We ran r2SCAN on r2SCAN+rVV10 geometries on a surface O atom (bonded to Si, and to Zr of the adsorbate; accepting an H bond from O; 0.6 Å below the adsorbate-free surface's top heavy atom; one of 2 alike) beside the adsorbed product of the step O-H* + O-Zr(C5H5)(NMe2)2* → (O)2Zr(C5H5)(NMe2)* + HNMe2 (earlier: ZrCp(NMe2)3 binds at O-H and loses NMe2 as HNMe2) on a-SiO<sub>2</sub> with OH coverage of 4.1 nm⁻² (areal coverage of 0.69 per square nanometer) (remark: one small patch, and a learned potential made the glass; the surface is metastable, as it has a lower form; the product may have lower forms) and found that its ground-state QTAIM charge of O is -1.48 e, its final-state Bader charge of O, including the core-hole charge is -0.85 e and its range of initial-state O 1s core-level shifts among like atoms (max − min) is 0.09 eV.

We ran r2SCAN on r2SCAN+rVV10 geometries on an O atom (in C7H12HfNO; bonded to H and Hf, and to Hf of the surface) of the adsorbed product of the step O-Hf(C5H5)(NMe2)2* + H2O → O-Hf(C5H5)(NMe2)(OH)* + HNMe2 (earlier: HfCp(NMe2)3 binds at O-H and loses NMe2 as HNMe2) on hydroxylated monoclinic HfO2(-111), with 2.3 terminal OH and 2.3 bridging OH per nm² (coverage 0.76 per nm²) (remark: the product may have lower forms) and found that its ground-state QTAIM charge of O is -1.30 e, its final-state Bader charge of O, including the core-hole charge is -0.98 e and its Bader electrons gained by the adsorbate upon core-hole creation (overestimates the charge transfer) is 0.21.

We ran r2SCAN on r2SCAN+rVV10 geometries on a surface O atom (bonded to 3 Al; accepting an H bond from O; 2.9 Å below the adsorbate-free surface's top heavy atom) beside intact adsorbed AlHMe2 on a-Al<sub>2</sub>O<sub>3</sub> with OH coverage of 7.2 nm⁻² (areal coverage of 0.90 per square nanometer) (remark: one small patch, and a learned potential made the glass; the surface is metastable, as it has a lower form; a bond of the surface opens) and found that its ground-state QTAIM charge of O is -1.64 e and its final-state Bader charge of O, including the core-hole charge is -0.94 e.

When an O atom (bonded to Ru, and to Ga of the surface) of intact adsorbed RuO4 on clean surface of InGaZnO<sub>4</sub> in the amorphous phase (areal coverage of 0.86 per square nanometer) is calculated with r2SCAN on r2SCAN+rVV10 geometries (remark: one small patch, and a learned potential made the glass; less sure, as electrons probably drifted into a level that the hole pulls down), the final-state Bader charge of O, including the core-hole charge is -0.55 e and the Bader electrons gained by the adsorbate upon core-hole creation (overestimates the charge transfer) is 0.63.